According to DFT (PBEsol), ZrGeTe [P4/nmm] has a mean specific surface energy of the Wulff polyhedron of 0.57 J/m2, a surface area fraction of the dominant form on the equilibrium crystal shape of 63 %, an equilibrium crystal shape (ECS) flatness of 3.742, an elongation of the Wulff shape of 1, an equilibrium crystal shape (ECS) sphericity Ψ of 0.70 and a 5 nm particle formation energy of -0.746 eV atom⁻¹.
According to r2SCAN meta-GGA, Ba3Ru2O9 [R-3m] has a mean specific surface energy of the Wulff polyhedron of 0.46 J/m2, a surface area fraction of the dominant form on the equilibrium crystal shape of 72 %, an equilibrium crystal shape (ECS) flatness of 1.375, an elongation of the Wulff shape of 1, an equilibrium crystal shape (ECS) sphericity Ψ of 0.87 and a 5 nm particle formation energy of -1.966 eV atom⁻¹.
According to r2SCAN+rVV10, ordered Zr₀.₇₅Ti₀.₂₅O₂ [I4̄2m] (face: (1 1 2)) has a mean specific surface energy of the Wulff polyhedron of 1.64 J/m2, a surface area fraction of the dominant form on the equilibrium crystal shape of 31 %, an equilibrium crystal shape (ECS) flatness of 1.08, an elongation of the Wulff shape of 1, an equilibrium crystal shape (ECS) sphericity Ψ of 0.96 and a 5 nm particle formation energy of -3.540 eV atom⁻¹.
According to r2SCAN+rVV10, LiMnI4 [P21/c] has a mean specific surface energy of the Wulff polyhedron of 0.19 J/m2, a surface area fraction of the dominant form on the equilibrium crystal shape of 43 %, an equilibrium crystal shape (ECS) flatness of 1.25, an elongation of the Wulff shape of 1.67, an equilibrium crystal shape (ECS) sphericity Ψ of 0.88 and a 5 nm particle formation energy of -0.766 eV atom⁻¹.
According to DFT (PBEsol), Mo₃V [Fm3̄m] has a mean specific surface energy of the Wulff polyhedron of 3.29 J/m2, a surface area fraction of the dominant form on the equilibrium crystal shape of 49.9 %, an equilibrium crystal shape (ECS) flatness of 1, an elongation of the Wulff shape of 1, an equilibrium crystal shape (ECS) sphericity Ψ of 0.97 and a 5 nm particle formation energy of 0.275 eV atom⁻¹.
According to r2SCAN+rVV10, Hg4TeSeS2 [I-4] has a mean specific surface energy of the Wulff polyhedron of 0.31 J/m2, a surface area fraction of the dominant form on the equilibrium crystal shape of 37 %, an equilibrium crystal shape (ECS) flatness of 1.226, an elongation of the Wulff shape of 1, an equilibrium crystal shape (ECS) sphericity Ψ of 0.94 and a 5 nm particle formation energy of -0.118 eV atom⁻¹.
According to r2SCAN meta-GGA, Sc₃BiTe₂ [R3̄m] has a mean specific surface energy of the Wulff polyhedron of 0.656 J/m2, a surface area fraction of the dominant form on the equilibrium crystal shape of 52 %, an equilibrium crystal shape (ECS) flatness of 1, an elongation of the Wulff shape of 1.19, an equilibrium crystal shape (ECS) sphericity Ψ of 0.91 and a 5 nm particle formation energy of -1.042 eV atom⁻¹.
According to DFT (PBEsol), AuPd₆Zr [P4/mmm] has a mean specific surface energy of the Wulff polyhedron of 1.78 J/m2, an equilibrium crystal shape (ECS) flatness of 1, an elongation of the Wulff shape of 1.03, an equilibrium crystal shape (ECS) sphericity Ψ of 0.95 and a 5 nm particle formation energy of -0.277 eV atom⁻¹.
At the r2SCAN+rVV10 level, Mg4ZnSe5 [Cmc21] shows a mean specific surface energy of the Wulff polyhedron of 0.64 J/m2, a surface area fraction of the dominant form on the equilibrium crystal shape of 16 %, an equilibrium crystal shape (ECS) flatness of 1.045 and a 5 nm particle formation energy of -1.190 eV atom⁻¹.
At the r2SCAN meta-GGA level, VTi₂O₅ [Cmcm] shows a mean specific surface energy of the Wulff polyhedron of 0.95 J/m2, a surface area fraction of the dominant form on the equilibrium crystal shape of 47 %, an equilibrium crystal shape (ECS) flatness of 1.1, an elongation of the Wulff shape of 1.098, an equilibrium crystal shape (ECS) sphericity Ψ of 0.86 and a 5 nm particle formation energy of -2.993 eV atom⁻¹.
At the DFT (PBEsol) level, pyrite-type zinc diselenide [Pa3̄] (remark: with most of the surface rearranged) shows a mean specific surface energy of the Wulff polyhedron of 0.294 J/m2, a surface area fraction of the dominant form on the equilibrium crystal shape of 55 %, an equilibrium crystal shape (ECS) flatness of 1, an elongation of the Wulff shape of 1, an equilibrium crystal shape (ECS) sphericity Ψ of 0.91 and a 5 nm particle formation energy of -0.291 eV atom⁻¹.
According to r2SCAN meta-GGA, ZnSc₂N [P6₃/mmc] has a mean specific surface energy of the Wulff polyhedron of 1.22 J/m2, a surface area fraction of the dominant form on the equilibrium crystal shape of 59 %, an equilibrium crystal shape (ECS) flatness of 1, an elongation of the Wulff shape of 1.44, an equilibrium crystal shape (ECS) sphericity Ψ of 0.92 and a 5 nm particle formation energy of -0.973 eV atom⁻¹.
According to DFT (PBEsol), InBi₄Te₇ [P3̄m1] has a mean specific surface energy of the Wulff polyhedron of 0.18 J/m2, a surface area fraction of the dominant form on the equilibrium crystal shape of 60 %, an equilibrium crystal shape (ECS) flatness of 3.535, an elongation of the Wulff shape of 1 and a 5 nm particle formation energy of -0.155 eV atom⁻¹.
At the r2SCAN+rVV10 level, InMoHf₂ [Fm3̄m] shows a mean specific surface energy of the Wulff polyhedron of 2.211 J/m2, a surface area fraction of the dominant form on the equilibrium crystal shape of 41 %, an equilibrium crystal shape (ECS) flatness of 1, an elongation of the Wulff shape of 1, an equilibrium crystal shape (ECS) sphericity Ψ of 0.97 and a 5 nm particle formation energy of 0.166 eV atom⁻¹.
At the r2SCAN+rVV10 level, HfCu₂Te₃ [C2/m] shows a mean specific surface energy of the Wulff polyhedron of 0.47 J/m2, a surface area fraction of the dominant form on the equilibrium crystal shape of 34 %, an equilibrium crystal shape (ECS) flatness of 1.522, an elongation of the Wulff shape of 1.4, an equilibrium crystal shape (ECS) sphericity Ψ of 0.84 and a 5 nm particle formation energy of -0.445 eV atom⁻¹.
At the r2SCAN+rVV10 level, Mg3Ag2Hg [P-3m1] shows a mean specific surface energy of the Wulff polyhedron of 1.014 J/m2, an equilibrium crystal shape (ECS) flatness of 1.02, an elongation of the Wulff shape of 1, an equilibrium crystal shape (ECS) sphericity Ψ of 0.94 and a 5 nm particle formation energy of -0.065 eV atom⁻¹.